DFT results

crystal & system & method & remark & result \\
\hline
(111)-oriented polar orthorhombic Hf$_{0.5}$Zr$_{0.5}$O$_{2}$ (space group Pca2_1) between short-circuited (0001)-oriented ruthenium electrodes & 6 cation planes thick, ordered alloy, hcp Ru strained to fit the film, abrupt single-domain model, polarization counted from cubic fluorite, with 1/2 F added for each outermost cation at its top interface, at the top electrode & PBEsol on r2SCAN+rVV10 geometries & the same calculation in r2SCAN+rVV10 missed its lab check; includes any change in the interface's bonding & change in electron Schottky barrier height on polarization reversal (P away from minus toward the electrode) -0.31 eV \\
a shorted capacitor of polar (Pca21) Hf0.5Zr0.5O2 (001) between Mo(110) electrodes & 8 cation planes thick, ordered alloy, bcc Mo strained to fit the film, abrupt single-domain model, polarization counted from cubic fluorite, with 1/6 O removed for each outermost cation at its top interface, at the bottom electrode & r2SCAN+rVV10 & this method missed its lab check; includes any change in the interface's bonding & change in electron Schottky barrier height on polarization reversal (P away from minus toward the electrode) 0.23 eV; thick-film-scaled ΔΦ$_{B}$ for electrons (P away from electrode − P toward electrode) 0.23 eV; effective screening length λ$_{eff}$ 0.019 angstrom \\
(001)-oriented polar orthorhombic Hf$_{0.5}$Zr$_{0.5}$O$_{2}$ (space group Pca2_1) between short-circuited (110)-oriented tungsten electrodes & 8 cation planes thick, ordered alloy, bcc W strained to fit the film, abrupt single-domain model, polarization counted from cubic fluorite, with 1 O added for each outermost cation at its top interface, at the top electrode & LDA on r2SCAN+rVV10 geometries & the same calculation in r2SCAN+rVV10 missed its lab check; includes any change in the interface's bonding & change in electron Schottky barrier height on polarization reversal (P away from minus toward the electrode) 0.60 eV \\
tetragonal P4mm PbTiO$_{3}$(001) ferroelectric capacitor with Pt(001) electrodes under short-circuit boundary conditions & 17 cation planes thick, ending in TiO2, fcc Pt strained to fit the film, abrupt single-domain model, with Sn in place of all the outermost cations at its top interface, at the top electrode & r2SCAN+rVV10 & this method missed its lab check; carriers spilled into the film in r2SCAN+rVV10, so barriers and fields reflect a pinned band edge, not the interface; includes any change in the interface's bonding & change in electron Schottky barrier height on polarization reversal (P away from minus toward the electrode) -1.79 eV; thick-film-scaled ΔΦ$_{B}$ for electrons (P away from electrode − P toward electrode) -1.66 eV; effective screening length λ$_{eff}$ -0.080 angstrom \\
Pt(110)/wz-Al$_{0.67}$Sc$_{0.33}$N(0001)/Pt(110) heterostructure under short-circuit conditions & monodomain ferroelectric 8 cation layers thick, fcc Pt strained to be commensurate with it, less abundant cation ordered into zigzag chains, sharp interfaces & r2SCAN+rVV10 & this method missed its lab check; the electrode is strained by up to 6.5%; includes any change in the interface's bonding & change in electron Schottky barrier height on polarization reversal (P away from minus toward the electrode) 0.16 eV; thick-film-scaled ΔΦ$_{B}$ for electrons (P away from electrode − P toward electrode) 0.16 eV; effective screening length λ$_{eff}$ 0.007 angstrom \\
orthorhombic (Pca2_1) Hf$_{0.5}$Zr$_{0.5}$O$_{2}$(001) ferroelectric capacitor with Ti-terminated TiN(111) electrodes at zero bias & 8 cation planes thick, ordered alloy, rock-salt TiN strained to fit the film, abrupt single-domain model, polarization counted from cubic fluorite, with 1/2 O removed for each outermost cation at its top interface, at the bottom electrode & spin-polarized r2SCAN+rVV10 on geometries relaxed without spin & the same calculation in r2SCAN+rVV10 missed its lab check; includes any change in the interface's bonding & change in electron Schottky barrier height on polarization reversal (P away from minus toward the electrode) 0.30 eV \\
tetragonal PbTiO$_{3}$(001) film (space group P4mm) between two short-circuited SrO-terminated SrRuO$_{3}$(001) electrodes & 17 cation planes thick, ending in TiO2, cubic perovskite SrRuO3 strained to fit the film, abrupt single-domain model, with Sn in place of all the outermost cations at its top interface, at the bottom electrode & LDA on r2SCAN+rVV10 geometries & the same calculation in r2SCAN+rVV10 missed its lab check; sensitive to spin; a band edge is near the Fermi level in r2SCAN+rVV10, so carriers may spill into the film; carriers spilled into the film in r2SCAN+rVV10, so barriers and fields reflect a pinned band edge, not the interface; includes any change in the interface's bonding & change in electron Schottky barrier height on polarization reversal (P away from minus toward the electrode) 1.20 eV \\
tetragonal BaTiO$_{3}$(001) film (space group P4mm) between two short-circuited RuO$_{2}$-terminated SrRuO$_{3}$(001) electrodes & 17 cation planes thick, ending in BaO, cubic perovskite SrRuO3 strained to fit the film, abrupt single-domain model, with Ca in place of all the outermost cations at its top interface, at the top electrode & RPBE on r2SCAN+rVV10 geometries & the same calculation in r2SCAN+rVV10 missed its lab check; sensitive to spin; a band edge may be pinned at the Fermi level; a band edge is near the Fermi level in r2SCAN+rVV10, so carriers may spill into the film; includes any change in the interface's bonding & change in electron Schottky barrier height on polarization reversal (P away from minus toward the electrode) 0.66 eV \\